Mg2Ni (Fm-3m, #225)
functional: TPSS
electronic DOS in a window of about ±0.2 eV centered on the Fermi energy: 0.397 states/eV per atom
Fermi velocity averaged over the Fermi surface: 7.591 10⁵ m/s

Hf2TiSe4Te2 (P3m1), +2.4% biaxial strain in the (0001) plane, other dimensions held
functional: PBE+D3(BJ)
remark: doubtful
electronic DOS in a window of about ±0.2 eV centered on the Fermi energy: 0.213 states/eV per atom

silver gallium telluride (AgGaTe2) (R3m, #160)
functional: DFT-PBE
electronic DOS in a window of about ±0.2 eV centered on the Fermi energy: 0.266 states/eV per atom
Fermi velocity averaged over the Fermi surface: 3.252 10⁵ m/s

Mo3Sb2 (R-3m), at 6 GPa
functional: revTPSS
electronic DOS in a window of about ±0.2 eV centered on the Fermi energy: 0.753 states/eV per atom